First-principles data

Compound, Case, Theory, Remark, Result
neutral Cl atom interacting with a neutral Co atom in vacuum, "lowest-energy state found, zero impact parameter, as a function of c.m. collision energy", scalar-relativistic Hartree-Fock, not checked against measurements, r_min(E = 1000 eV) 0.4793 Å; r_min(E = 3000 eV) 0.3218 Å
neutral Se atom interacting with a neutral Ir atom in vacuum, "lowest-energy state found, zero impact parameter, as a function of c.m. collision energy", scalar-relativistic CCSD(T), not checked against measurements, r_min(E = 300 eV) 0.922 Å; r_min(E = 1000 eV) 0.682 Å; r_min(E = 3000 eV) 0.505 Å
neutral Mg atom interacting with a neutral Tl atom in vacuum, "lowest-energy state found, zero impact parameter, as a function of c.m. collision energy", scalar-relativistic ωB97M-V, "not checked against measurements; lacks spin-orbit coupling, which matters here", r_min(E = 1 eV) 2.268 Å; r_min(E = 3 eV) 2.008 Å; r_min(E = 10 eV) 1.668 Å; r_min(E = 30 eV) 1.356 Å; r_min(E = 100 eV) 1.057 Å; r_min(E = 300 eV) 0.806 Å
neutral He atom interacting with a neutral S atom in vacuum, "lowest-energy state found, zero impact parameter, as a function of c.m. collision energy", scalar-relativistic LDA, not checked against measurements, r_min(E = 1000 eV) 0.1761 Å; r_min(E = 3000 eV) 0.0893 Å
an isolated pair of neutral Cr and Se atoms, "lowest electronic state found, head-on collision, by centre-of-mass energy", scalar-relativistic r2SCAN, not checked against measurements, r_min(E = 1000 eV) 0.547 Å; r_min(E = 3000 eV) 0.3842 Å
neutral Mn atom interacting with a neutral Pb atom in vacuum, "lowest-energy state found, zero impact parameter, as a function of c.m. collision energy", scalar-relativistic ωB97M-V, not checked against measurements, r_min(E = 300 eV) 0.897 Å; r_min(E = 1000 eV) 0.659 Å; r_min(E = 3000 eV) 0.4775 Å
neutral Sc atom interacting with a neutral Ru atom in vacuum, "lowest-energy state found, zero impact parameter, as a function of c.m. collision energy", scalar-relativistic LDA, not checked against measurements, r_min(E = 1 eV) 1.453 Å; r_min(E = 3 eV) 1.420 Å; r_min(E = 10 eV) 1.336 Å; r_min(E = 30 eV) 1.200 Å; r_min(E = 100 eV) 0.995 Å; r_min(E = 300 eV) 0.796 Å
neutral Mo atom interacting with a neutral Ru atom in vacuum, "lowest-energy state found, zero impact parameter, as a function of c.m. collision energy", scalar-relativistic Hartree-Fock, not checked against measurements, r_min(E = 10 eV) 1.599 Å; r_min(E = 30 eV) 1.363 Å; r_min(E = 100 eV) 1.122 Å; r_min(E = 300 eV) 0.907 Å; r_min(E = 1000 eV) 0.680 Å; r_min(E = 3000 eV) 0.4817 Å
neutral Sn atom interacting with a neutral Pb atom in vacuum, "lowest-energy state found, zero impact parameter, as a function of c.m. collision energy", scalar-relativistic PBE0, "not checked against measurements; lacks spin-orbit coupling, which matters here", r_min(E = 1 eV) 2.121 Å; r_min(E = 3 eV) 2.009 Å; r_min(E = 10 eV) 1.799 Å; r_min(E = 30 eV) 1.561 Å; r_min(E = 100 eV) 1.285 Å
an isolated pair of neutral As and Nb atoms, "lowest electronic state found, head-on collision, by centre-of-mass energy", scalar-relativistic Hartree-Fock, not checked against measurements, r_min(E = 1000 eV) 0.620 Å; r_min(E = 3000 eV) 0.4435 Å
neutral Tc atom interacting with a neutral Ba atom in vacuum, "lowest-energy state found, zero impact parameter, as a function of c.m. collision energy", scalar-relativistic r2SCAN, not checked against measurements; r2SCAN's free Tc atom has a configuration that isn't the lowest in CCSD(T), r_min(E = 1 eV) 1.918 Å; r_min(E = 3 eV) 1.831 Å; r_min(E = 10 eV) 1.670 Å; r_min(E = 30 eV) 1.474 Å; r_min(E = 100 eV) 1.218 Å
neutral Na atom interacting with a neutral Re atom in vacuum, "lowest-energy state found, zero impact parameter, as a function of c.m. collision energy", scalar-relativistic PBE0, "not checked against measurements; lacks spin-orbit coupling, which matters here", r_min(E = 1 eV) 2.185 Å; r_min(E = 3 eV) 1.924 Å; r_min(E = 10 eV) 1.576 Å; r_min(E = 30 eV) 1.285 Å; r_min(E = 100 eV) 0.992 Å
neutral He atom interacting with a neutral Ag atom in vacuum, "lowest-energy state found, zero impact parameter, as a function of c.m. collision energy", scalar-relativistic ωB97M-V, not checked against measurements, r_min(E = 1 eV) 1.734 Å; r_min(E = 3 eV) 1.418 Å; r_min(E = 10 eV) 1.130 Å; r_min(E = 30 eV) 0.885 Å; r_min(E = 100 eV) 0.632 Å; r_min(E = 300 eV) 0.4439 Å
neutral Ni atom interacting with a neutral Tc atom in vacuum, "lowest-energy state found, zero impact parameter, as a function of c.m. collision energy", scalar-relativistic PBE0, not checked against measurements, r_min(E = 1 eV) 1.704 Å; r_min(E = 3 eV) 1.622 Å; r_min(E = 10 eV) 1.452 Å; r_min(E = 30 eV) 1.250 Å; r_min(E = 100 eV) 1.016 Å; r_min(E = 300 eV) 0.804 Å
an isolated pair of neutral Tc and Te atoms, "lowest electronic state found, head-on collision, by centre-of-mass energy", scalar-relativistic ωB97M-V, not checked against measurements, r_min(E = 1000 eV) 0.709 Å; r_min(E = 3000 eV) 0.510 Å
neutral Fe atom interacting with a neutral Co atom in vacuum, "lowest-energy state found, zero impact parameter, as a function of c.m. collision energy", scalar-relativistic CCSD(T), not checked against measurements, r_min(E = 10 eV) 1.348 Å; r_min(E = 30 eV) 1.126 Å; r_min(E = 100 eV) 0.908 Å; r_min(E = 1000 eV) 0.517 Å; r_min(E = 3000 eV) 0.3649 Å
neutral Ba atom interacting with a neutral Re atom in vacuum, "lowest-energy state found, zero impact parameter, as a function of c.m. collision energy", scalar-relativistic CCSD(T), not checked against measurements, r_min(E = 300 eV) 1.019 Å
neutral P atom interacting with a neutral Ag atom in vacuum, "lowest-energy state found, zero impact parameter, as a function of c.m. collision energy", scalar-relativistic r2SCAN, not checked against measurements, r_min(E = 1 eV) 1.774 Å; r_min(E = 3 eV) 1.675 Å; r_min(E = 10 eV) 1.488 Å; r_min(E = 30 eV) 1.264 Å; r_min(E = 100 eV) 1.008 Å; r_min(E = 300 eV) 0.788 Å
neutral Kr atom interacting with a neutral Pd atom in vacuum, "lowest-energy state found, zero impact parameter, as a function of c.m. collision energy", scalar-relativistic PBE0, not checked against measurements, r_min(E = 1000 eV) 0.658 Å; r_min(E = 3000 eV) 0.4681 Å
neutral Mo atom interacting with a neutral Ta atom in vacuum, "lowest-energy state found, zero impact parameter, as a function of c.m. collision energy", scalar-relativistic ωB97M-V, "not checked against measurements; lacks spin-orbit coupling, which matters here", r_min(E = 1 eV) 1.706 Å; r_min(E = 3 eV) 1.643 Å; r_min(E = 10 eV) 1.519 Å; r_min(E = 30 eV) 1.360 Å; r_min(E = 100 eV) 1.144 Å
an isolated pair of neutral Ru and Hg atoms, "lowest electronic state found, head-on collision, by centre-of-mass energy", scalar-relativistic r2SCAN, not checked against measurements, r_min(E = 1000 eV) 0.743 Å; r_min(E = 3000 eV) 0.545 Å
neutral Pd atom interacting with a neutral Ta atom in vacuum, "lowest-energy state found, zero impact parameter, as a function of c.m. collision energy", scalar-relativistic CCSD(T), not checked against measurements, r_min(E = 300 eV) 0.947 Å; r_min(E = 1000 eV) 0.721 Å; r_min(E = 3000 eV) 0.531 Å
neutral Co atom interacting with a neutral W atom in vacuum, "lowest-energy state found, zero impact parameter, as a function of c.m. collision energy", scalar-relativistic MP2, "not checked against measurements; lacks spin-orbit coupling, which matters here; far from CCSD(T), as second order isn't enough", r_min(E = 1 eV) 1.522 Å; r_min(E = 3 eV) 1.481 Å; r_min(E = 10 eV) 1.379 Å; r_min(E = 30 eV) 1.239 Å
neutral He atom interacting with a neutral Cd atom in vacuum, "lowest-energy state found, zero impact parameter, as a function of c.m. collision energy", scalar-relativistic MP2, not checked against measurements, r_min(E = 1 eV) 1.955 Å; r_min(E = 3 eV) 1.560 Å; r_min(E = 10 eV) 1.199 Å; r_min(E = 30 eV) 0.923 Å; r_min(E = 100 eV) 0.649 Å; r_min(E = 300 eV) 0.4484 Å